With r²SCAN, we obtain for a (10-13) slab of AlPt2Y [#194] an E_surf of 1.46 J/m^2. Calculations on the (120) surface of InGaAs2 [Pmc21] with r2SCAN+rVV10 yield an E_surf of 0.67 J/m^2. With r²SCAN, we obtain for IrTi4RhGa2Li4O16 [#4] a magnetic moment of 0.00 Bohr magnetons per atom. Calculations on a (001) slab of MoNb2CN2 [#38] with GGA-PBEsol yield an E_surf of 2.64 J/m^2. Calculations on CoMoB4 [#51] with r²SCAN yield an E_f of -0.17 eV per atom. With HSE, we obtain for GaMg3AgTe5 [#20] a theoretical Eg (direct) of 2.23 eV and a theoretical fundamental gap including spin–orbit effects of 1.99 eV. Calculations on Ti11Zr2Hf2Cs8GeO35Te [#1] with HSE yield a theoretical Eg of 3.84 eV. With r²SCAN, we obtain for V5S6 [P-31c] an E_f of -1.31 eV per atom. With r²SCAN, we obtain for Ti3Pr2O9 [#165] an E_f of -3.48 eV per atom. Calculations on Mg3Cu8GdSi4PTe3Se12 [#6] with HSEsol yield a density of 5.05 g/cm3 and a formation energy ΔEcp relative to the most competing phases of 72 meV atom⁻¹. Calculations on Al2Zn3Ba [#62] with r²SCAN yield a density of 5.23 g/cm3, a formation energy ΔEcp relative to the most competing phases of 24 meV atom⁻¹, a cohesive energy per atom of 2.52 eV per atom and a DOS at EF of 0.29 per eV per atom. Calculations on PbSr6GeO2 [#63] with r²SCAN yield a density of 5.22 g/cm3, a formation energy ΔEcp relative to the most competing phases of 9 meV atom⁻¹ and a cohesive energy per atom of 3.93 eV per atom. With r²SCAN, we obtain for a (210) slab of PbSrSe2 [#227] an E_surf of 0.44 J/m^2. Calculations on Zr2Re3Os [R-3] with r²SCAN yield an E_f of -0.41 eV per atom. With r2SCAN+rVV10, we obtain for Sr3As2O [#127] an E_f of -1.84 eV per atom. Calculations on Cu3Gd11CeBaO24 [#1] with HSE yield an E_f of -2.87 eV per atom.